Simulation summary

A Ga atom (bonded to 4 O; 2.68 Å from the defect) at an O vacancy holding one H (charge -1; as H on metal; the missing O was bonded to 2 In and 1 Ga; nearest metals In at 1.6 Å, Ga at 1.8 Å, In at 2.5 Å, Ga at 3.1 Å and Ga at 3.3 Å) in amorphous oxide of In and Ga in the atomic ratio 1:2 was studied in r2SCAN (remark: such values missed their lab check; a learned potential made the glass; metals trap two of the electrons, and in HSE06 such forms are almost never as stable as charge +1), where its ⁷¹Ga quadrupolar coupling constant C_Q equals -14.5 MHz and its EFG asymmetry parameter η equals 0.52.

Within r2SCAN, a Ga atom (bonded to 4 O; 3.77 Å from the defect) at an O vacancy holding one H (charge +1; as H on metal; the missing O was bonded to 2 Ga and 1 Zn; nearest metals Ga at 1.8 Å, Ga at 1.9 Å, Zn at 2.6 Å, Zn at 2.9 Å and Ga at 3.3 Å) in amorphous oxide of Ga and Zn in the atomic ratio 1:1 (remark: such values missed their lab check; a learned potential made the glass; the sign means little, as η is near 1) is found to have a ⁷¹Ga quadrupolar coupling constant C_Q of -15.7 MHz and an EFG asymmetry parameter η of 0.90.